{"compound": "monoclinic P21/c phase of ZrO2 with 6.25 cat.% Si and an uncompensated O-vacancy site fraction of 3.12%", "system": "fully relaxed, single Zr30Si2O62 SQS", "method": "r2SCAN+rVV10", "remark": "not checked against measurements", "calculated energy band gap (counting any defect levels) [eV]": 1.31}
{"compound": "wurtzite AlN with Zn on 8.33% of the cation sites and Zr on 8.33% of the cation sites", "system": "(0001) film at -1% biaxial strain, one quasi-random Al40Zn4Zr4N48 cell", "method": "HSE06 on r2SCAN+rVV10 geometries", "remark": "this method missed its lab check", "calculated energy band gap (counting any defect levels) [eV]": 3.55}
{"compound": "monoclinic ZrO2, space group P21/c, doped with strontium (3.12% of cation sites) and containing 1.56% compensating oxygen vacancies", "system": "epitaxially strained to the (001) plane of the polar phase at -3% biaxial strain, in its own lowest-energy orientation, single Zr31SrO63 SQS", "method": "HSE06 on r2SCAN+rVV10 geometries", "remark": "not checked against measurements", "calculated energy band gap (counting any defect levels) [eV]": 5.31}
{"compound": "yttrium and tungsten co-doped tetragonal-phase Hf0.5Zr0.5O2 (P42/nmc), at 12.5% and 6.25% of cation sites, respectively", "system": "fully relaxed, single Hf13Zr13Y4W2O64 SQS", "method": "LDA", "remark": "not checked against measurements; the tetragonal cell is distorted, and is tetragonal only on average; the atoms moved further after the cell was relaxed, which leaves some stress", "calculated energy band gap (counting any defect levels) [eV]": 3.01}
{"compound": "monoclinic (P21/c) ZrO2 with Ti on 12.5% of the cation sites", "system": "clamped to the polar phase's (001) plane at +2% biaxial strain, in its own lowest orientation, one quasi-random Zr28Ti4O64 cell", "method": "HSE06 on r2SCAN+rVV10 geometries", "remark": "not checked against measurements", "calculated energy band gap (counting any defect levels) [eV]": 4.63}
{"compound": "wurtzite-type AlN with chromium substituted on 33.3% of the cation sites", "system": "fully relaxed, single Al32Cr16N48 SQS", "method": "HSE06 on r2SCAN+rVV10 geometries", "remark": "this method missed its lab check; a structure has almost no gap, so the k-mesh may be too coarse", "calculated energy band gap (counting any defect levels) [eV]": 0.74}
{"compound": "layered hexagonal (held flat) Al0.67Sc0.33N with Be on 8.33% of the cation sites and O on 8.33% of the anion sites", "system": "stress-free, one quasi-random Al28Sc16Be4N44O4 cell", "method": "r2SCAN", "remark": "the same calculation in HSE06 missed its lab check", "calculated energy band gap (counting any defect levels) [eV]": 1.99}
{"compound": "tetragonal (P42/nmc) ZrO2 with Li on 6.25% of the cation sites and compensating vacancies on 4.69% of the O sites", "system": "stress-free, one quasi-random Zr30Li2O61 cell", "method": "HSE06", "remark": "not checked against measurements; the tetragonal cell is distorted, and is tetragonal only on average", "calculated energy band gap (counting any defect levels) [eV]": 5.58}
{"compound": "magnesium and vanadium co-doped AlN, hexagonal BN-like polymorph with planarity enforced, 16.7% and 8.33% of cation sites respectively", "system": "fully relaxed, single Al36Mg8V4N48 SQS", "method": "r2SCAN", "remark": "the same calculation in HSE06 missed its lab check", "calculated energy band gap (counting any defect levels) [eV]": 0.18}
{"compound": "Lu-doped layered hexagonal AlN (33.3% of cation sites, layers held flat)", "system": "on a wurtzite-phase (0001) template at -2% epitaxial strain, single quasirandom Al32Lu16N48 supercell", "method": "HSE06 on r2SCAN+rVV10 geometries", "remark": "this method missed its lab check", "calculated energy band gap (counting any defect levels) [eV]": 2.94}
{"compound": "nonpolar layered hexagonal Al0.75Sc0.25N in which the layers are held flat, calcium substitutes for 12.5% of the cations and 4.17% of the nitrogen sites are left empty to compensate", "system": "fully relaxed, single Al30Sc12Ca6N46 SQS", "method": "HSE06 on r2SCAN+rVV10 geometries", "remark": "this method missed its lab check; an electronic state is unsure", "calculated energy band gap (counting any defect levels) [eV]": 0.69}
{"compound": "monoclinic (P21/c) HfO2 with Gd on 3.12% of the cation sites and Ta on 3.12% of the cation sites", "system": "stress-free, one quasi-random Hf30GdTaO64 cell", "method": "r2SCAN", "remark": "not checked against measurements; 4f levels left out", "calculated energy band gap (counting any defect levels) [eV]": 4.10}
{"compound": "zinc blende AlN with Gd on 41.7% of the cation sites", "system": "stress-free, one quasi-random Al28Gd20N48 cell", "method": "r2SCAN+rVV10", "remark": "the same calculation in HSE06 missed its lab check; 4f levels left out", "calculated energy band gap (counting any defect levels) [eV]": 2.38}
{"compound": "wurtzite-type GaN with lithium substituted on 4.17% and hafnium on 8.33% of the cation sites", "system": "fully relaxed, single Ga42Hf4Li2N48 SQS", "method": "PBEsol", "remark": "the same calculation in HSE06 missed its lab check", "calculated energy band gap (counting any defect levels) [eV]": 1.45}
{"compound": "tetragonal (P42/nmc) HfO2 with Al on 6.25% of the cation sites and Ta on 6.25% of the cation sites", "system": "stress-free, one quasi-random Hf28Al2Ta2O64 cell", "method": "PBEsol", "remark": "not checked against measurements; the tetragonal cell is distorted, and is tetragonal only on average", "calculated energy band gap (counting any defect levels) [eV]": 3.80}
{"compound": "polar o-phase of Hf0.5Zr0.5O2 (Pca2₁)", "system": "epitaxially strained to the (111) plane of the polar phase at -1% biaxial strain, in its own lowest-energy orientation, single Hf16Zr16O64 SQS", "method": "HSE06 on r2SCAN+rVV10 geometries", "remark": "not checked against measurements", "calculated energy band gap [eV]": 5.73}
{"compound": "wurtzite-type AlN with antimony substituted on 33.3% of the cation sites", "system": "fully relaxed, single Al32Sb16N48 SQS", "method": "r2SCAN", "remark": "the same calculation in HSE06 missed its lab check", "calculated energy band gap (counting any defect levels) [eV]": 0.56}
{"compound": "non-polar orthorhombic (Pbcn) HfO2 with Zr on 50% of the cation sites, with the dopants filling adjacent cation planes in turn, normal to the polar phase's b axis", "system": "stress-free, Hf16Zr16O64 cell", "method": "PBEsol", "calculated energy band gap (counting any defect levels) [eV]": 4.61}
{"compound": "wz-GaN", "system": "(0001)-oriented film, -3% biaxial strain", "method": "G0W0@r2SCAN on r2SCAN+rVV10 geometries", "remark": "the same calculation in HSE06 missed its lab check", "calculated energy band gap [eV]": 3.74}
{"compound": "zinc blende ZnO with uncompensated vacancies on 2.08% of the O sites", "system": "stress-free, Zn48O47 cell", "method": "r2SCAN", "remark": "the same calculation in HSE06 missed its lab check", "calculated energy band gap (counting any defect levels) [eV]": 1.53}
{"compound": "perovskite-type LaScO3", "system": "(111)-oriented film under -2% biaxial strain, space group P21/c", "method": "DD-PBE0 on r2SCAN+rVV10 geometries", "remark": "not checked against measurements", "calculated energy band gap [eV]": 6.03}
{"compound": "HfO2 in the polar orthorhombic Pca2_1 structure with La replacing 12.5% and Ti replacing 6.25% of the cations, charge-balanced by vacancies on 3.12% of the O sites", "system": "0 GPa, one Hf26La4Ti2O62 quasirandom supercell, spatially uniform +P to −P switching, cross-plane oxygen motion through Pbcm", "method": "HSE06 on r2SCAN+rVV10 geometries", "remark": "the polar phase is strongly distorted; includes an atom's hop to another site", "calculated energy band gap (at the transition state) [eV]": 4.12}
{"compound": "Hf0.5Zr0.5O2:La (Pca2₁, 6.25% cation-site substitution, 1.56% of O sites vacant for charge balance)", "system": "(001)-oriented film at 0% biaxial strain, single Hf15Zr15La2O63 special quasirandom structure", "method": "HSE06 on r2SCAN+rVV10 geometries", "remark": "not checked against measurements", "calculated energy band gap (counting any defect levels) [eV]": 5.01}
{"compound": "perovskite (SrHfO3)_8 cell with 1 O missing and Ga occupying 2 of the Hf positions", "system": "lowest arrangement found, stress-free, space group Amm2", "method": "HSE06 on r2SCAN+rVV10 geometries", "remark": "not checked against measurements", "calculated energy band gap [eV]": 4.64}